Computed values

When IrNi [R-3m] is calculated with r2SCAN+rVV10, the density of states within about 0.2 eV of the Fermi level is 1.331 states/eV per atom and the mean Fermi velocity is 3.929 10⁵ m/s. When BaNiGe2 [R-3m] is calculated with MACE-MPA-0 (machine-learned potential), the volume is 22.5 Å³/atom. When a neutral iron-site vacancy in FeNi7 [P4/mmm] (32-atom cell) is calculated with DFT (r2SCAN), the density of states within about 0.4 eV of the Fermi level is 0.987 states/eV per atom, the spin polarisation near the Fermi level is -71.00 %, the net spin moment of the cell is 29.12 μB and the largest spin moment on one atom is 3.180 μB. When Cd4Zn2S3Se3 [Cm] is calculated with vdW-DF-C09, the computed widest gap near the Fermi level is 0.926 eV and the computed gap between filled and empty levels is 0.926 eV. When the (001) face of FePt2 [I41/amd] (17.2 Å film) is calculated with hybrid DFT (HSE06) (remark: doubtful: the cells may be in different spin or electronic states, so their differences needn't come from the stated change), the density of states within about 0.2 eV of the Fermi level is 0.350 states/eV per atom, the spin polarisation near the Fermi level is -22.20 % and the largest spin moment on one atom is 3.786 μB. When the (110) face of Sc4PtIn3 [P4/mmm] (9.1 Å film) is calculated with hybrid DFT (HSE06) (remark: doubtful: it includes the strain energy of another functional's geometry), the surface energy is 1.00 J/m2. We ran PBEsol+D3 on SrCaMgPSb [Cmc21] and found that its mean electron effective mass is 0.28 m_e. When the (110) face of CdSiN2 [I-42d] (16.9 Å film) is calculated with hybrid DFT (HSE06), the ionization energy is 6.21 eV. We ran DFT (r2SCAN) on Cu2HgSiTe2S2 [Fmm2] and found that its volume is 23.6 Å³/atom. When Zr3Ti2C4N [Imm2] is calculated with PET-OMat-S (machine-learned potential), the shear modulus (Hill average) is 154.7 GPa, the Young's modulus (Hill average) is 376.9 GPa, the highest zone-centre vibration of the computed cell is 664.0 cm⁻¹, the energy of mixing from Ti5C4N and Zr5C4N in the Immm structure is 69.62 meV/atom, the Poisson's ratio (Hill average) is 0.218 and the longitudinal speed of sound in a polycrystal is 8.421 km/s. When the (11-20) face of SrRuOsO6 [P312] (7.9 Å film) is calculated with DFT (r2SCAN) (remark: doubtful), the ionization energy is 5.10 eV. We ran hybrid DFT (HSE06) on Zr2V3Ir [P63/mmc] and found that its computed band gap is 0.00 eV. We ran DFT-PBEsol on substitutional gold on the nickel site (next to 2 Cu, 6 Fe and 4 Ni) in Fe5Ni6Cu [Cmmm] (1 in 18) and found that its density of states within about 0.4 eV of the Fermi level is 0.822 states/eV per atom, its spin polarisation near the Fermi level is -42.33 %, its net spin moment of the cell is 49.44 μB and its largest spin moment on one atom is 2.648 μB. We ran hybrid DFT (HSE06) on a neutral Ge vacancy in V6SnGe [Pm-3] (32-atom cell, from the pure elements) (remark: doubtful: it includes the strain energy of another functional's geometry) and found that its formation energy is 5.48 eV. When the (100) surface of RuB2 [Pmmn] (18.5 Å film) is calculated with DFT (r2SCAN), the work function is 5.03 eV. When Cs6P2Se5S [Cm] is calculated with DFT-PBEsol, the volume is 35.5 Å³/atom. We ran optPBE-vdW on substitutional bismuth on the germanium site in Hf2GeSb [P63/mmc] (1 in 8) (remark: doubtful: it includes the strain energy of another functional's geometry) and found that its substitution energy is 1.53 eV. When AgFeZr2F11 [C2/m] is calculated with DFT-PBEsol, the largest spin moment on one atom is 3.505 μB. We ran r2SCAN+D3(BJ) on substitutional silver on the palladium site in PdAl2 [Pnma] (1 in 8) and found that its density of states within about 0.4 eV of the Fermi level is 0.221 states/eV per atom. We ran DFT (r2SCAN) on MgSeO4 [I-4] and found that its bulk modulus is 12 GPa. We ran DFT-PBEsol on BaAgAlGe2 [I-4m2] and found that its density of states within about 0.4 eV of the Fermi level is 0.355 states/eV per atom. We ran DFT (LDA) on a 2D form of GeSbTe3 [R-3] (1 layer) and found that its electron affinity is 4.49 eV. When TaNb3O10 [Pm] is calculated with MACE-MPA-0 (machine-learned potential), the energy of mixing from Ta2O5 and Nb2O5 in the Pbam structure is 0.290 meV/atom. We ran DFT (r2SCAN) on a neutral aluminum antisite on the scandium site (next to 4 Ag and 4 Al) in Sc4AgAl3 [Pmmm] (32-atom cell, from the pure elements) and found that its formation energy is 0.67 eV. When the (100) face of SrMg2PtGe [I4mm] (6.6 Å film) is calculated with DFT (r2SCAN), the density of states within about 0.2 eV of the Fermi level is 0.529 states/eV per atom. We ran v2-sregTM on HfZrN2 [Pmmn] and found that its density of states within about 0.4 eV of the Fermi level is 0.254 states/eV per atom. We ran hybrid DFT (HSE06) on substitutional calcium on the cadmium site in stannite-type Cu2CdGeTe4 (1 in 4) (remark: doubtful) and found that its computed widest gap near the Fermi level is 0.815 eV. When NbIr4Al5 [P4/mmm] is calculated with DFT-PBEsol, the elastic constant C33 is 304.9 GPa, the elastic constant C44 is 140.1 GPa, the Poisson's ratio (Hill average) is 0.272, the longitudinal speed of sound in a polycrystal is 5.623 km/s, the transverse speed of sound in a polycrystal is 3.148 km/s and the elastic Debye temperature is 433.3 K. We ran DFT-PBEsol on Pt4NiCu5 [C2/m] and found that its formation energy is -0.10 eV/atom. When Sb substituting for Bi in Zr6CuBi2 [P31m] (1 in 6) is calculated with DFT (r2SCAN), the density of states within about 0.4 eV of the Fermi level is 0.750 states/eV per atom. When ScRhAu2 [P4/mmm] is calculated with DFT (LDA), the density of states within about 0.4 eV of the Fermi level is 0.187 states/eV per atom. When substitutional antimony on the arsenic site (site 4 of 4) in InGa6As7 [Imm2] (1 in 14) is calculated with vdW-DF-C09, the computed gap between filled and empty levels is 0.191 eV.